DFT results

Crystal, Symmetry, Case, Functional, Remark, Formation energy from the elements [eV atom⁻¹]
PtZn3, I4/mmm, -, PBEsol, -, -0.40
BiInP2, R3m, -, r2SCAN, doubtful: it includes the strain energy of another functional's geometry, 0.13
W4B3C3, Amm2, 1 + 1 superlattice, BLYP, doubtful: it includes the strain energy of another functional's geometry, 0.31
Zr8MnNi, C2/m, 2 + 2 superlattice, MACE-MPA-0 (machine-learned potential), -, -0.08